Simulation summary

## β-molybdenum diboride
DFT (r2SCAN) results
density of states N(E) averaged over approximately EF ± 0.4 eV: 0.281 states/eV per atom

## MnPtNi2 (space group I-4m2), Zn substituting for Pt, 1 in 8
DFT (r2SCAN) results
density of states N(E) averaged over approximately EF ± 0.4 eV: 0.883 states/eV per atom
spin polarization near the Fermi level: -42.88 %
cell spin magnetic moment: 9.666 μB
largest local magnetic moment (spin contribution): 3.840 μB

## Ti3Nb3Ge2Si (space group P-62m, hexagonal), (10-10) facet, 17.7 Å film
DFT (r2SCAN) results
calculated band gap Eg: 0.00 eV

## SrPt2CuGa (space group I-4m2, tetragonal), (1 0 0) facet, 4.2 Å film
MS-PBEl results
density of states N(E) averaged over approximately EF ± 0.2 eV: 0.423 states/eV per atom

## Al6P2As3Sb (space group Pmm2, orthorhombic), neutral Al monovacancy (site 6 of 6), 24-atom cell, from the pure elements
SevenNet-0 (machine-learned potential) results
E_f: 1.68 eV

## Hf3Zr2C2N3 (space group I4mm, tetragonal), neutral C monovacancy (next to 5 Hf and 1 Zr), 50-atom cell
DFT (PBEsol) results
density of states N(E) averaged over approximately EF ± 0.4 eV: 0.256 states/eV per atom

## Be12W (space group I4/mmm)
DFT (PBEsol) results
density of states N(E) averaged over approximately EF ± 0.4 eV: 0.147 states/eV per atom

## Cs2TlH3F6 (space group C2/m)
WC results
ΔHf: -2.25 eV/atom

## BSF (space group P21/m, monoclinic), neutral F monovacancy, 24-atom cell
DFT-LDA results
calculated width of the largest electronic gap close to EF: 1.897 eV
calculated gap between the highest occupied and lowest unoccupied levels: 0.807 eV

## NaTbS2 (space group R-3m, rhombohedral)
DFT (PBEsol) results
largest local magnetic moment (spin contribution): 5.863 μB

## AgCu2 (space group P-3m1, trigonal), Au replacing Ag, 1 in 9
DFT (r2SCAN) results
cell parameter a: 2.725 Å
c lattice constant: 6.369 Å
average nearest-neighbor distance at the 12-coordinate dopant site: 2.726 Å
change in average atomic volume: 0.230 %

## Ir2Co (space group C2/m, monoclinic), (1 0 0) facet, 14.0 Å film
r²SCAN+rVV10 results
magnetic moment: 0.94 Bohr magnetons per atom

## Ca4La (space group R-3m, rhombohedral), (11-20) facet, 5.7 Å film
DFT (PBEsol) results
E_surf: 0.64 J m-2

## Ca2Pd3Sb2 (space group C2/m, monoclinic)
DFT (r2SCAN) results
density of states N(E) averaged over approximately EF ± 0.2 eV: 0.402 states/eV per atom

## Pt2PdNi3 (space group P3m1), (11-20) surface, 4.0 Å film
hybrid DFT (HSE06) results
magnetic moment: 0.79 Bohr magnetons per atom

## UPTe (space group I4/mmm), neutral P-on-Te antisite, 30-atom cell, from the pure elements
DFT-LDA results
remark: doubtful: it includes the strain energy of another functional's geometry
E_f: 0.21 eV

## CdHgSe2 (space group Cm), (010) surface, 6.5 Å film
hybrid DFT (HSE06) results
electron affinity: 4.14 eV

## Rb2PdPtO4 (space group Pm, monoclinic), neutral Rb monovacancy (next to 6 O and 3 Pt), 32-atom cell, from the pure elements
DFT (PBEsol) results
remark: doubtful: it relaxed to a cell whose proportions differ from the given one's by over 8%
E_f: 3.14 eV

## Ti4MnCu (space group P4/mmm, tetragonal), Hf replacing Ti (13-fold site), 1 in 16
HISS results
density of states N(E) averaged over approximately EF ± 0.4 eV: 0.688 states/eV per atom

## La2Cu3Al (space group P63/mmc, hexagonal), (10-10) facet, 9.6 Å film
PET-OMat-S (machine-learned potential) results
E_surf: 0.75 J m-2

## WMoAs2Br2 (space group P3m1), neutral As vacancy (next to 3 Mo), 24-atom cell
HSE06+D3(BJ) results
remark: doubtful: the moment doesn't fit the electron count, so bands are partly filled on this k-mesh
calculated gap between the highest occupied and lowest unoccupied levels: 0.000 eV
cell spin magnetic moment: 1.5 μB
largest local magnetic moment (spin contribution): 0.569 μB

## Sc6Ge2PS3 (space group P-1), I substituting for S (site 2 of 2), 1 in 9
hybrid DFT (HSE06) results
remark: doubtful: it includes the strain energy of another functional's geometry
ΔE_sub: 3.02 eV

## HfTiN2 (space group Pmmn, orthorhombic), (0 1 0) facet, 6.6 Å film
DFT (r2SCAN) results
average distance from each atom to its closest neighbor: 2.122 Å
geometric slab thickness excluding atomic radii: 4.516 Å
smallest interatomic separation: 2.007 Å

## CdHgTe2 (space group P3m1), Zn substituting for Hg (site 2 of 2), 1 in 8
B1WC results
calculated width of the largest electronic gap close to EF: 0.714 eV
calculated gap between the highest occupied and lowest unoccupied levels: 0.714 eV